Calculated properties

[HSE06 on r²SCAN geometries] amorphous oxide of Ga and Zn in the atomic ratio 5:1, O atom (bonded to 3 Ga at 1.87 to 1.93 Å), melt-quench model no. 7, without defects (remark: such values missed their lab check; a learned potential made the glass): ¹⁷O quadrupolar coupling constant C_Q = 5.79 MHz
[r2SCAN] amorphous oxide of In and Ga in the atomic ratio 1:2, O atom (bonded to 2 In and 2 Ga at 1.96 to 2.16 Å), melt-quench model no. 8, without defects (remark: such values missed their lab check; a learned potential made the glass; the sign means little, as η is near 1): ¹⁷O quadrupolar coupling constant C_Q = -1.57 MHz, asymmetry parameter η of the electric field gradient tensor = 0.98
[r2SCAN] amorphous In-Ga-Zn oxide (In:Ga:Zn = 2:3:1), O atom (bonded to 3 Ga at 1.92 to 1.95 Å), defect-free, quenched sample 6 (remark: such values missed their lab check; a learned potential made the glass): ¹⁷O quadrupolar coupling constant C_Q = 5.22 MHz, asymmetry parameter η of the electric field gradient tensor = 0.49
[LAK on r²SCAN geometries] amorphous oxide of In and Ga in the atomic ratio 1:5, O atom (bonded to 3 Ga; to 1 In and 3 Ga without the defect; 2.81 Å from the defect) at an O vacancy (charge +2; the missing O was bonded to 3 Ga; nearest metals Ga at 2.1 Å, Ga at 2.5 Å, Ga at 2.8 Å, Ga at 3.1 Å and Ga at 3.2 Å) (remark: such values missed their lab check; a learned potential made the glass): ¹⁷O quadrupolar coupling constant C_Q = 2.35 MHz
[HSE06 on r²SCAN geometries] amorphous mixed oxide of indium, gallium and zinc in the atomic proportions 3:2:1, O atom (bonded to 4 In; 3.26 Å from the defect) at interstitial H (charge -1; as a hydroxyl; nearest metals Ga at 2.6 Å, Ga at 2.6 Å, In at 2.6 Å, Ga at 2.6 Å and In at 2.7 Å) (remark: such values missed their lab check; a learned potential made the glass; it may ionize in a larger cell; metals trap two of the electrons, and in HSE06 such forms are almost never as stable as charge +1): ¹⁷O quadrupolar coupling constant C_Q = 1.73 MHz
[HSE06 on r²SCAN geometries] amorphous mixed oxide of indium, gallium and zinc in the atomic proportions 2:1:3, O atom (bonded to 1 In, 1 Ga and 1 Zn; 2.68 Å from the defect) at interstitial H (charge +1; as a hydroxyl; nearest metals Zn at 2.3 Å, Ga at 2.5 Å, Ga at 2.6 Å, In at 2.6 Å and In at 2.9 Å) (remark: such values missed their lab check; a learned potential made the glass): ¹⁷O quadrupolar coupling constant C_Q = 4.22 MHz
[HSE06 on r²SCAN geometries] amorphous In-Ga-Zn oxide (In:Ga:Zn = 10:1:1), O atom (bonded to 4 In; 2.68 Å from the defect) at interstitial H (charge -1; as H on metal; nearest metals In at 1.7 Å, In at 2.0 Å, In at 3.1 Å, In at 3.5 Å and Ga at 3.7 Å) (remark: such values missed their lab check; a learned potential made the glass; usually not the lowest form at this charge): ¹⁷O quadrupolar coupling constant C_Q = 2.04 MHz
[LAK on r²SCAN geometries] amorphous mixed oxide of indium, gallium and zinc in the atomic proportions 2:1:2, O atom (bonded to 2 In and 2 Zn; 3.22 Å from the defect) (the higher in coupling of 2 such) at an O vacancy holding two H (charge 0; as two H on metals; the missing O was bonded to 2 In and 1 Zn; nearest metals Zn at 2.0 Å, In at 2.1 Å, Zn at 2.9 Å, In at 3.1 Å and Zn at 3.4 Å) (remark: such values missed their lab check; a learned potential made the glass; includes a lasting rearrangement of the glass): ¹⁷O quadrupolar coupling constant C_Q = 3.54 MHz
[r2SCAN] amorphous In-Ga-Zn oxide (In:Ga:Zn = 4:1:1), O atom (bonded to 1 In, 1 Ga and 1 Zn; to 2 In, 1 Ga and 1 Zn without the defect; 2.48 Å from the defect) at an O vacancy holding two H (charge 0; as two H on metals; the missing O was bonded to 4 In; nearest metals In at 2.1 Å, In at 2.2 Å, In at 2.3 Å, In at 2.4 Å and Ga at 3.2 Å) (remark: such values missed their lab check; a learned potential made the glass): ¹⁷O quadrupolar coupling constant C_Q = 4.93 MHz, asymmetry parameter η of the electric field gradient tensor = 0.75
[r2SCAN] amorphous oxide of In and Zn in the atomic ratio 5:1, O atom (bonded to 3 In and 1 Zn; 3.31 Å from the defect) at an O vacancy holding one H (charge -1; as H on metal; the missing O was bonded to 3 In; nearest metals In at 1.7 Å, In at 2.0 Å, In at 2.3 Å, In at 2.9 Å and Zn at 3.4 Å) (remark: such values missed their lab check; a learned potential made the glass; the structure isn't a minimum in HSE06; it may ionize in a larger cell; metals trap two of the electrons, and in HSE06 such forms are almost never as stable as charge +1): ¹⁷O quadrupolar coupling constant C_Q = 1.59 MHz, asymmetry parameter η of the electric field gradient tensor = 0.68
[LAK on r²SCAN geometries] amorphous InGaZnO4 of low density (4.75 g/cm³), O atom (neighbours Zn at 1.90 Å (which has 4 O), Zn at 1.95 Å (4 O), In at 2.08 Å (5 O), Zn at 2.15 Å (3 O); 3.63 Å from the defect) at an O vacancy with one H 4.3 Å away (charge +1; as H on metal; the missing O was bonded to 2 In and 1 Ga; the metals nearest to the vacant site are Ga at 1.9 Å, In at 2.4 Å, In at 2.9 Å, Zn at 3.3 Å and Zn at 4.0 Å) (remark: such values missed their lab check; a learned potential made the glass; the sign means little, as η is near 1): ¹⁷O quadrupolar coupling constant C_Q = -2.11 MHz, asymmetry parameter η of the electric field gradient tensor = 0.91
[r2SCAN] amorphous oxide of In and Zn in the atomic ratio 1:2, O atom (bonded to 2 In and 2 Zn; 3.64 Å from the defect) at interstitial H (charge +1; as a hydroxyl; nearest metals In at 2.5 Å, In at 2.5 Å, In at 2.6 Å, In at 2.7 Å and In at 3.5 Å) (remark: such values missed their lab check; a learned potential made the glass; includes a lasting rearrangement of the glass): ¹⁷O quadrupolar coupling constant C_Q = 1.88 MHz, asymmetry parameter η of the electric field gradient tensor = 0.55